compound	space group	functional	result
Ca2CeHfN4	P2/m, monoclinic	r2SCAN meta-GGA	formation energy from the elements -1.64 eV atom⁻¹
BiCrO4F	C2/m, monoclinic	r2SCAN meta-GGA	first-order pressure coefficient of the electronic gap -88.3 meV/GPa; theoretical band gap volume deformation potential 4.69 eV; theoretical slope of the minimum direct gap vs. ln(V/V_0) 3.89 eV; hydrostatic bulk modulus 53.0 GPa
tricalcium divanadate (Ca3V2O8)	C2/m, monoclinic	r2SCAN meta-GGA	hole effective mass along b 2.1 m_0; m_h* (8° from c) 2.5 m_0; m_h* (8° from a*) 19 m_0
ScTiCu4ZnGa	P4/mmm	r2SCAN meta-GGA	lightness (L*) 70; color coordinate a* 5; CIELAB b* 3; chroma in the CIE L*a*b* colour space 6
SrCu2S2	Fddd	r2SCAN with spin–orbit coupling	r2SCAN band gap with spin-orbit coupling 1.19 eV
VPtGa	Cmmm	r2SCAN meta-GGA	DOS at the Fermi level (SOC included) 0.44 per eV per atom
AcNiZn	P-6m2, hexagonal	r2SCAN meta-GGA	lightness (L*) 84; color coordinate a* 3; CIELAB b* -3; chroma in the CIE L*a*b* colour space 4
BaCaCdSb2	Cmc21, orthorhombic	r2SCAN+rVV10	mean atomic volume 32.8 Å³/atom
elpasolite Rb2NaCrF6	-	r2SCAN+U	K_0 49 GPa
Cs2Bi2Al2O7	P-3m1, trigonal	r2SCAN meta-GGA	electron mass m* in the basal (ab) plane 0.62 m_0; conduction-band effective mass along c 1.6 m_0
CaPtGe2Si	I4mm, tetragonal	r2SCAN meta-GGA	average Bader volume per Ca atom 13.8 Å³; average Bader volume per Pt atom 26.2 Å³; average Bader volume per Ge atom 18.6 Å³; average Bader volume per Si atom 17.6 Å³
Ni5O8	Imm2, orthorhombic	r2SCAN+U	elastic stiffness constant C11 277 GPa; elastic stiffness constant C12 86.6 GPa; elastic stiffness constant C13 103 GPa; elastic stiffness constant C22 242 GPa; elastic stiffness constant C23 129 GPa; elastic stiffness constant C33 209 GPa
LaSc3Pt2	Pmc21, orthorhombic	r2SCAN meta-GGA	plasma frequency ω_p 1.72 eV; √⟨v_F²⟩ 2.11 ×10⁵ m/s; ρ_0 × λ 37.8 ×10⁻¹⁶ Ω m²; smallest intraband plasma frequency 1.48 eV; plasma frequency along the direction where it is highest 2.06 eV; product of resistivity and electron mean free path along the most favourable axis 28.0 ×10⁻¹⁶ Ω m²
SrAu3Sb	Cmcm, orthorhombic	r2SCAN+rVV10	hyperbolic bandwidth 0.00 eV; average interband ε₂ between 800 and 2500 nm 46
BaFe3(PO4)3	Imma, orthorhombic	r2SCAN+U	effective mass of electrons 20.00 m_0
K2MnF5·H2O	P21/m, monoclinic	r2SCAN+U	mean Bader effective charge Q_B of K 0.90 e; mean Bader effective charge Q_B of Mn 2.03 e; mean Bader effective charge Q_B of O -1.26 e; mean Bader effective charge Q_B of H 0.63 e; mean Bader effective charge Q_B of F -0.77 e
TlAgFe2I8	C2/m	r2SCAN+U+rVV10	nearest-neighbour Fe–I distance 2.54 Å; nearest-neighbour Ag–I distance 2.94 Å; nearest-neighbour Tl–I distance 3.47 Å
Ca2Hf3O8	C2/m	r2SCAN shifted to the HSE06 gap	direct-transition absorption onset at α = 1 × 10⁴ cm⁻¹ 6.29 eV; theoretical offset of the absorption onset above the band gap 0.46 eV; direct-transition absorption onset at α = 10 × 10⁴ cm⁻¹ 6.41 eV; linear absorption coefficient (direct transitions, 589 nm) 0.00 per μm; theoretical maximum power conversion efficiency of a 0.5 μm thick solar cell from direct absorption 0.0 %
La2CP	P1, triclinic	r2SCAN meta-GGA	average Bader volume per La atom 22.7 Å³; average Bader volume per C atom 14.7 Å³; average Bader volume per P atom 30.7 Å³
Cd2CoBr6	P-31m, trigonal	r2SCAN+U+rVV10	ab-plane hole mass 3.3 m_0; c-axis hole mass m_h,c 12 m_0
La8RuRh2Pd	P2/m, monoclinic	r2SCAN meta-GGA	mean atomic volume 33.3 Å³/atom
Rb2GdF5	Pnma	r2SCAN meta-GGA	spin splitting between the valence band edges 0.40 eV; opposite-spin CBM relative to the overall CBM 0.76 eV
PbN2Cl2	C2/m, monoclinic	r2SCAN+rVV10	electron effective mass along b 0.45 m_0; effective mass of electrons along the crystallographic a axis 0.48 m_0; out-of-plane (⊥ ab) electron effective mass m* 6.3 m_0
Sm3AuO6	P-1, triclinic	r2SCAN shifted to the HSE06 gap	zero-frequency electronic refractive index 2.12; high-frequency relative permittivity 4.47; index of refraction n for 589 nm light 2.17; Δn(λ → ∞) 0.256; refractive-index anisotropy at 589 nm 0.302; Abbe coefficient 25
PtCu5	C2/m	r2SCAN meta-GGA	average interband ε₂ between 800 and 2500 nm 29
ordered Ba0.25Sr0.5Ca0.25	Fm-3m, cubic	r2SCAN meta-GGA	elastic stiffness constant C11 16.8 GPa; elastic stiffness constant C12 9.9 GPa; elastic stiffness constant C44 13.9 GPa
C2H7BF4N4O	P21/c, monoclinic	r2SCAN+rVV10	theoretical smallest valence-to-conduction band separation at the same k-point 5.55 eV
Pa2NpO7	R-3m, rhombohedral	r2SCAN meta-GGA	abs(m_spin) on Np (SOC) 2.52 Bohr magnetons; net spin moment with SOC 2.87 μB per formula unit
Ti6RhGe2	P-62m, hexagonal	r2SCAN meta-GGA	mean atomic volume 16.2 Å³/atom
C4H7ON	P-1, triclinic	HSE06 hybrid DFT	theoretical smallest valence-to-conduction band separation at the same k-point 6.44 eV; theoretical band-gap energy (incl. SOC) 6.40 eV
Ni3Cu	Pmm2, orthorhombic	r2SCAN meta-GGA	net magnetization 0.47 μ_B/atom
Sc3Ga2Al	P4/mmm, tetragonal	r2SCAN meta-GGA	D(E_F) 0.41 per eV per atom